DFT results

Os4CdB4Pb (Cmmm, orthorhombic) by PBE → density of states within about 0.2 eV of the Fermi level 0.534 states/eV per atom
HfNb2MoN4 (Cm, monoclinic), +1.5% uniaxial strain along [001] by LAK → density of states within about 0.2 eV of the Fermi level 0.253 states/eV per atom
Ta2Ti2Si3Ge (Pm, monoclinic), on the lattice of W2Ti2Si3Ge by r²SCAN → density of states within about 0.2 eV of the Fermi level 0.537 states/eV per atom
V4Co4N (Imm2), -3% uniaxial strain along [010] by PBEsol → density of states within about 0.2 eV of the Fermi level 1.212 states/eV per atom, spin polarisation near the Fermi level -9.06 %, largest spin moment on one atom 0.354 μB, energy relative to the unstrained cell 3.574 meV/atom, uniaxial stress, positive in tension -3.823 GPa
SrCu2O3 (Cmmm, orthorhombic), at 4.5 GPa by optB88-vdW → density of states within about 0.2 eV of the Fermi level 0.312 states/eV per atom
rhombohedral Bi, at 1.5 GPa by PW91 (remark: doubtful) → density of states within about 0.2 eV of the Fermi level 0.063 states/eV per atom
InBiNi2O6 (R3, rhombohedral) by PBEsol → density of states within about 0.2 eV of the Fermi level 0.493 states/eV per atom
AuTlAsCl (P3m1, trigonal), at 2 GPa by rev-vdW-DF2 → density of states within about 0.2 eV of the Fermi level 0.633 states/eV per atom
Au3AsSe4 (I-42m, tetragonal) by PBE → density of states within about 0.2 eV of the Fermi level 0.507 states/eV per atom
hcp Ag by r²SCAN → density of states within about 0.2 eV of the Fermi level 0.265 states/eV per atom, mean Fermi velocity 13.79 10⁵ m/s
Ag3Bi (Pmm2), on the lattice of Ag3Sb by LDA → density of states within about 0.2 eV of the Fermi level 0.280 states/eV per atom, mean Fermi velocity 10.03 10⁵ m/s
Pb2CoSe2Te (P3m1, trigonal) by vdW-DF-cx → density of states within about 0.2 eV of the Fermi level 0.447 states/eV per atom